With PBEsol+SOC, we obtain for neutral antisite As on the Ir sublattice in ZrIrAs (P31m) (27 atoms/cell) a density of states within about 0.4 eV of the Fermi level of 0.549 states/eV per atom.
With r2SCAN+SOC, we obtain for C54 TiSi2 (Fddd) a density of states within about 0.4 eV of the Fermi level of 0.336 states/eV per atom.
With HISS, we obtain for Ba2Pd6AuB (R-3m) a density of states within about 0.4 eV of the Fermi level of 0.189 states/eV per atom.
With OFR2, we obtain for Li8IrO6 (R-3) a density of states within about 0.4 eV of the Fermi level of 0.329 states/eV per atom, a spin polarisation near the Fermi level of -44.36 % and a largest spin moment on one atom of 0.598 μB.
Calculations on a Sb atom occupying a Si lattice site (site 3 of 3) in Co2Ni3Si10 (I4/mmm) (10% Sb doping) with HSE06 yield a density of states within about 0.4 eV of the Fermi level of 0.234 states/eV per atom.
With TM, we obtain for L12 PtCu3 a density of states within about 0.4 eV of the Fermi level of 0.448 states/eV per atom.
Calculations on a Bi atom occupying a Si lattice site (next to 2 Co, 2 Ni and 1 Si) in Hf2CoNi3Si4 (P-4m2) (25% Bi doping) with PBEsol yield a density of states within about 0.4 eV of the Fermi level of 0.668 states/eV per atom, a spin polarisation near the Fermi level of -0.53 %, a net spin moment of the cell of 0.297 μB and a largest spin moment on one atom of 0.228 μB.
With LDA, we obtain for Cs2KCdF6 (C2/m) a density of states within about 0.4 eV of the Fermi level of 0.581 states/eV per atom.
Calculations on a neutral Cu self-interstitial in RuCu3Al6 (P3m1) (40 atoms/cell) with LDA yield a density of states within about 0.4 eV of the Fermi level of 0.208 states/eV per atom.
Calculations on a neutral As self-interstitial in LaY5As6 (C2/m) (36 atoms/cell) with HSE06 yield a density of states within about 0.4 eV of the Fermi level of 0.111 states/eV per atom.
Calculations on a neutral O monovacancy (next to 1 Hf and 1 Mo) in Ba3Hf2MoO9 (P-3m1) (30 atoms/cell) with r2SCAN (remark: doubtful) yield a density of states within about 0.4 eV of the Fermi level of 0.132 states/eV per atom, a spin polarisation near the Fermi level of 95.33 % and a net spin moment of the cell of 6 μB.
Calculations on a Nb atom occupying a Mo lattice site (site 2 of 4) in TiMo7 (P4/mmm) (substitution level 1/28) with BEEF-vdW yield a density of states within about 0.4 eV of the Fermi level of 0.606 states/eV per atom.
With r2SCAN, we obtain for a neutral Sn monovacancy in HfRhPdSn (F-43m) (32 atoms/cell) a density of states within about 0.4 eV of the Fermi level of 0.532 states/eV per atom.
Calculations on Sc2Pt9Zn (P4/mmm) with r2SCAN+SOC yield a density of states within about 0.4 eV of the Fermi level of 0.655 states/eV per atom.
Calculations on a Rh atom occupying a Hf lattice site in hexagonal HfB2 (substitution level 1/8) with LDA yield a density of states within about 0.4 eV of the Fermi level of 0.213 states/eV per atom.
Calculations on neutral antisite Pd on the Ca sublattice (16-fold site) in Ca3Pd7Ag2 (C2/m) (36 atoms/cell) with r2SCAN yield a density of states within about 0.4 eV of the Fermi level of 0.488 states/eV per atom.
With r2SCAN+rVV10, we obtain for Fe substituting for V (site 1 of 2) in V5MoSi2 (P-4m2) (1 in 20) a density of states within about 0.4 eV of the Fermi level of 0.868 states/eV per atom.
Calculations on Hf4Cu4Ge2Si2BiSb3 (Fmm2) with LDA yield a density of states within about 0.4 eV of the Fermi level of 0.267 states/eV per atom.
With HSE06, we obtain for a neutral La monovacancy (next to 3 Pd and 4 Zn) in La2PdZn (P21/m) (32 atoms/cell) a density of states within about 0.4 eV of the Fermi level of 0.749 states/eV per atom.
Calculations on neutral antisite Ge on the Nb sublattice in CrSi2-type NbGe2 (27 atoms/cell) with AM05 yield a density of states within about 0.4 eV of the Fermi level of 0.367 states/eV per atom.
With r2SCAN, we obtain for a Mn atom occupying a Fe lattice site in FeCoAs (P-62m) (substitution level 1/9) a density of states within about 0.4 eV of the Fermi level of 0.646 states/eV per atom, a spin polarisation near the Fermi level of -31.12 %, a net spin moment of the cell of 27 μB and a largest spin moment on one atom of 3.604 μB.
Calculations on a Si atom occupying a C lattice site in Hf3NbCN2 (I4mm) (substitution level 1/5) with r2SCAN yield a density of states within about 0.4 eV of the Fermi level of 0.425 states/eV per atom.
With HSE06, we obtain for neutral antisite Sn on the Hf sublattice (site 2 of 3) in Hf5C3Sn2 (P-1) (30 atoms/cell) a density of states within about 0.4 eV of the Fermi level of 0.259 states/eV per atom.
Calculations on a neutral Hf monovacancy in Hf2NiAl3 (R-3m) (24 atoms/cell) with PBEsol yield a density of states within about 0.4 eV of the Fermi level of 0.715 states/eV per atom.
With HSE06, we obtain for a Si atom occupying a Ga lattice site (9-fold site) in LaPt6Ga4 (P-6m2) (substitution level 1/12) a density of states within about 0.4 eV of the Fermi level of 0.343 states/eV per atom.
With HISS, we obtain for VNi2Ga (I4/mmm) (remark: doubtful: it relaxed to a cell whose proportions differ from the given one's by over 8%) a density of states within about 0.4 eV of the Fermi level of 0.453 states/eV per atom.
With PBEsol, we obtain for an As atom occupying a Ge lattice site (site 1 of 3) in Si8C5Ge3 (Cm) (substitution level 1/6) (remark: doubtful: it relaxed to a cell whose proportions differ from the given one's by over 8%) a density of states within about 0.4 eV of the Fermi level of 0.167 states/eV per atom.
Calculations on Au4Ag3CdIn (Cm) with r2SCAN yield a density of states within about 0.4 eV of the Fermi level of 0.289 states/eV per atom, a shear modulus (Hill average) of 21.71 GPa, a Young's modulus (Hill average) of 61.26 GPa, a Poisson's ratio (Hill average) of 0.411, a longitudinal speed of sound in a polycrystal of 3.240 km/s and a transverse speed of sound in a polycrystal of 1.260 km/s.
Calculations on Mn3FeIr12 (Im-3m) with r2SCAN yield a density of states within about 0.4 eV of the Fermi level of 0.924 states/eV per atom, a spin polarisation near the Fermi level of 52.37 % and a largest spin moment on one atom of 3.120 μB.
Calculations on Ti2TlInSn2 (Pm) with AM05 yield a density of states within about 0.4 eV of the Fermi level of 0.622 states/eV per atom.
Calculations on Sb substituting for Sn in YRh2Sn (P63/mmc) (1 in 8) with PBEsol yield a density of states within about 0.4 eV of the Fermi level of 0.744 states/eV per atom.
Calculations on BaSnZnSb2 (Cmc21) with LDA yield a density of states within about 0.4 eV of the Fermi level of 0.179 states/eV per atom.